Al3Cu2Sr4 [#12] by HSEsol -> density of states within about 0.2 eV of the Fermi energy 0.514 states/eV per atom
Al4Ti2Hf [#139] by PBEsol -> density of states within about 0.2 eV of the Fermi energy 0.729 states/eV per atom, modulus of rigidity (Hill average) 75.23 GPa, isotropic Young's modulus in the Voigt–Reuss–Hill (VRH) scheme 186.3 GPa, elastic stiffness constant C11 199.3 GPa, elastic stiffness constant C12 112.5 GPa, elastic stiffness constant C13 62.29 GPa
NbRuNiAl [F-43m] by LDA -> density of states within about 0.2 eV of the Fermi energy 0.998 states/eV per atom, mean magnitude of the group velocity on the Fermi surface 2.847 10⁵ m/s
IrRu2Si3 (110) surface [#123], slab thickness = 8.3 Å by PBEsol (remark: doubtful) -> density of states within about 0.2 eV of the Fermi energy 0.269 states/eV per atom
Co2YLa [#38] by PBEsol+SOC -> density of states within about 0.2 eV of the Fermi energy 1.038 states/eV per atom
CuAl, slab cut parallel to the (010) plane, thickness ≈ 8 Å, indices referred to the ordered cell, Sn substituted for the outermost Al by HSE06 -> density of states within about 0.2 eV of the Fermi energy 0.197 states/eV per atom
BiRu2Sc, slab cut parallel to the (110) plane, thickness ~9 Å, Fe replacing the outermost Ru atoms by HSE06 -> density of states within about 0.2 eV of the Fermi energy 0.377 states/eV per atom, spin polarization near E_F -34.65 %, largest local spin magnetic moment μ_spin 3.074 μB
Sn5NiY3 (10-10) surface [#189], slab thickness = 6.6 Å by LDA -> density of states within about 0.2 eV of the Fermi energy 0.556 states/eV per atom
ScRhCoSi2 [I-4m2], (100) surface, 5.8 Å film by r2SCAN -> density of states within about 0.2 eV of the Fermi energy 0.569 states/eV per atom
SnAuPd3, slab cut parallel to the (001) plane, thickness ≈ 9 Å, indices referred to the ordered cell, Sb substituted for the outermost Sn by HISS -> density of states within about 0.2 eV of the Fermi energy 0.320 states/eV per atom
Ir2BaAs2 [#139] by HISS+SOC -> density of states within about 0.2 eV of the Fermi energy 0.418 states/eV per atom
AgCoHf4 (110) surface [#123], slab thickness = 4.5 Å by PBEsol -> density of states within about 0.2 eV of the Fermi energy 1.123 states/eV per atom, largest local spin magnetic moment μ_spin 0.000 μB
RhCo [I41/amd], (110) surface, 9.0 Å film by r2SCAN -> density of states within about 0.2 eV of the Fermi energy 0.901 states/eV per atom, spin polarization near E_F -49.19 %, largest local spin magnetic moment μ_spin 2.232 μB
AlAu (101) surface [#140], slab thickness = 10.5 Å by HSE03+SOC -> density of states within about 0.2 eV of the Fermi energy 0.303 states/eV per atom
PtTi6Ge2 (10-10) surface [#189], slab thickness = 18.6 Å by LDA -> density of states within about 0.2 eV of the Fermi energy 1.201 states/eV per atom
GaZn2Ca3 (10-10) surface [#164], slab thickness = 13.3 Å by r2SCAN -> density of states within about 0.2 eV of the Fermi energy 0.694 states/eV per atom
Ru2Cr [#194] by PBEsol -> density of states within about 0.2 eV of the Fermi energy 0.764 states/eV per atom
Al3Ti2, slab cut parallel to the (100) plane, t_film ≈ 8 Å, surface ∥ parent {110}_cubic, outermost Al → Ge by LDA -> density of states within about 0.2 eV of the Fermi energy 0.810 states/eV per atom
FeMnS3 (010) surface [#11], slab thickness = 4.8 Å by r2SCAN -> density of states within about 0.2 eV of the Fermi energy 0.243 states/eV per atom, spin polarization near E_F 96.35 %, largest local spin magnetic moment μ_spin 3.764 μB
Ti4CO (110) surface [#109], slab thickness = 7.4 Å by r2SCAN -> density of states within about 0.2 eV of the Fermi energy 1.116 states/eV per atom
CaYRh4Sn2 [P-6m2] by r2SCAN -> density of states within about 0.2 eV of the Fermi energy 0.591 states/eV per atom
Ni2Nb3 [#139] by OFR2 -> density of states within about 0.2 eV of the Fermi energy 0.937 states/eV per atom
MAX-phase niobium gallium carbide (11-20) surface, slab thickness = 7.8 Å by PBEsol -> density of states within about 0.2 eV of the Fermi energy 0.623 states/eV per atom
Rh3BSn [P4/mbm] by PBEsol -> density of states within about 0.2 eV of the Fermi energy 0.318 states/eV per atom, modulus of rigidity (Hill average) 76.02 GPa, isotropic Young's modulus in the Voigt–Reuss–Hill (VRH) scheme 205.0 GPa, elastic stiffness constant C11 323.7 GPa, elastic stiffness constant C12 177.0 GPa, elastic stiffness constant C13 166.3 GPa